r2SCAN-D4//ωB97X-D3(BJ) run on dissociative ionization of gaseous GeBr by electron impact to give Ge + Br⁺ + 2 e⁻ (remark: not checked against measurements; an atom's spin-orbit lowering may be too small) finished: thermochemical threshold energy at 0 K = 15.47 eV
B2GP-PLYP-D3(BJ)//ωB97X-D3(BJ) run on electron-impact ion-pair formation from gas-phase FeCl2(CO)2 giving FeCl(CO)2⁺ and Cl⁻ (remark: not checked against measurements) finished: thermochemical threshold energy at 0 K = 7.58 eV
B2GP-PLYP-D3(BJ)//ωB97X-D3(BJ) run on gas-phase dissociative electron attachment e⁻ + Ta(NtBu)H3 → TaH3 + NtBu⁻ (remark: not checked against measurements) finished: thermochemical threshold energy at 0 K = 6.75 eV
r2SCAN-D4//ωB97X-D3(BJ) run on electron-induced ion-pair dissociation of gaseous MoCl5(NH2) into NH2⁺ and MoCl5⁻ (remark: not checked against measurements) finished: thermochemical threshold energy at 0 K = 8.75 eV